First-principles data

formula  space group  method  remark  ΔH_mix relative to AlRhPdZn (F4̄3m) and AlRhNiZn (F4̄3m) [meV per atom]
Al₃Rh₃NiPd₂Zn₃  #44  hybrid DFT (HSE06)  doubtful: the cell and its end members may not have kept one structure  2.882